Task: estimate the WC result for the (11-20) Cd$_2$STe surface in R3m (8.7-Å-thick slab).
Answer: ionization potential 5.48 eV

Task: estimate the HSE06 hybrid DFT result for the (100) surface of InGa4P5 in I-4m2 (5.9 Å film).
Answer: ionization potential 5.66 eV

Q: What does DFT (PBEsol) give for the (100) Ga$_2$Al$_3$As$_3$Sb$_2$ surface in Imm2 (8.3-Å-thick slab)?
A: The ionization potential is 4.78 eV.

Task: estimate the r2SCAN meta-GGA result for the (100) surface of Ag3PSe4 in Pmn21 (3.9 Å film).
Answer: ionization potential 5.53 eV

Q: What does HSE06 hybrid DFT give for the (010) Li$_3$Tl$_2$Br$_5$ surface in C2/m (4.2-Å-thick slab)?
A: The ionization potential is 7.17 eV.

Task: estimate the HSE06 hybrid DFT result for a sheet of YSiTe3.
Answer: ionization potential 6.24 eV

Q: What does r2SCAN meta-GGA give for the (010) BiSO$_3$F surface in P2$_1$/m (3.5-Å-thick slab)?
A: The ionization potential is 6.27 eV.

Task: estimate the HSE06 hybrid DFT result for the (010) KHfO$_3$ surface in C2/c (11.4-Å-thick slab).
Answer: ionization potential 2.81 eV

Task: estimate the DFT-LDA result for the (110) BaSnNb$_2$O$_8$ surface in C2/m (10.0-Å-thick slab).
Answer: ionization potential 6.48 eV

Task: estimate the HISS+SOC result for the (110) surface of Cs2KRhCl6 in Fm-3m (14.9 Å film).
Answer: ionization potential 7.25 eV

Q: What does DFT (PBEsol) give for the (11-20) In$_2$Al$_3$P$_5$ surface in R3m (8.0-Å-thick slab)?
A: The ionization potential is 5.55 eV.

Task: estimate the rMS-RPBEl result for the (11-20) RbNaTeBr$_6$ surface in P312 (11.0-Å-thick slab).
Answer: ionization potential 5.91 eV

Task: estimate the TM result for a (101) film of CaCl2 (about 14 Å thick).
Answer: ionization potential 7.28 eV

Q: What does MS0 give for the (010) InGa$_4$AlSb$_6$ surface in Cm (13.1-Å-thick slab)?
A: The ionization potential is 4.84 eV.

Task: estimate the DFT-LDA result for the (100) AuSbS$_2$ surface in P-1 (10.7-Å-thick slab).
Answer: ionization potential 5.90 eV

Task: estimate the DFT (PBEsol) result for the (010) Cs$_2$Tl$_3$Cl$_5$ surface in C2/m (9.1-Å-thick slab).
Answer: ionization potential 4.98 eV

Q: What does r2SCAN meta-GGA give for the neutral Te vacancy (site 2 of 4) in a sheet of WMo$_3$Se$_4$Te$_4$ (72-atom simulation cell) (remark: doubtful)?
A: The ionization potential is 5.66 eV.

Task: estimate the N12-SX result for the (001) PtSbAs surface in P2$_1$3 (6.2-Å-thick slab).
Answer: ionization potential 4.92 eV

Q: What does DFT (PBEsol) give for an isolated sheet of RhGaSe$_3$?
A: The ionization potential is 5.51 eV.

Q: What does DFT (PBEsol) give for a (010) thin film of Sr$_2$ScSbO$_6$ (~11 Å thick)?
A: The ionization potential is 6.08 eV.

Task: estimate the HSE06 hybrid DFT result for the (110) surface of Y2Sc2AlN5 in C2/m (12.1 Å film).
Answer: ionization potential 3.34 eV

Task: estimate the r2SCAN+rVV10 result for the (001) MgFeF$_4$ surface in C2/c (3.6-Å-thick slab).
Answer: ionization potential 5.54 eV

Q: What does r2SCAN meta-GGA give for the (110) CsUAuSe$_3$ surface in Cmcm (4.0-Å-thick slab)?
A: The ionization potential is 4.30 eV.

Q: What does HSE06 hybrid DFT give for the (010) MgSbSe$_2$I surface in C2/m (4.0-Å-thick slab)?
A: The ionization potential is 6.57 eV.

Task: estimate the HISS result for the (10-10) Pb$_3$Sn$_3$S$_2$Se$_4$ surface in P-3m1 (3.6-Å-thick slab).
Answer: ionization potential 5.08 eV

Q: What does N12 give for the (10-11) SrAg$_2$Te$_2$ surface in P-3m1 (14.2-Å-thick slab)?
A: The ionization potential is 4.04 eV.

Task: estimate the TASK result for the (11-20) BaMnPtO$_6$ surface in P312 (10.2-Å-thick slab).
Answer: ionization potential 5.80 eV

Q: What does r2SCAN+rVV10 give for the (100) Cd$_4$HgS$_4$Te surface in Imm2 (6.4-Å-thick slab)?
A: The ionization potential is 5.34 eV.

Task: estimate the r2SCAN meta-GGA result for the (001) SrCuO$_4$ surface in P-1 (6.1-Å-thick slab).
Answer: ionization potential 5.02 eV

Q: What does HSE06+D3 give for an isolated sheet of Hf$_5$S$_5$Se$_3$Te$_2$ in Cm (2-layer)?
A: The ionization potential is 5.38 eV.

Task: estimate the DFT (PBEsol) result for a (100) thin film of Cd$_3$Zn$_2$S$_5$ (around 8 Å thick, {110} surface in the parent cubic setting).
Answer: ionization potential 6.00 eV

Task: estimate the HSE06 hybrid DFT result for the (010) NaBi$_2$NbO$_6$ surface in P2$_1$/c (6.0-Å-thick slab).
Answer: ionization potential 6.60 eV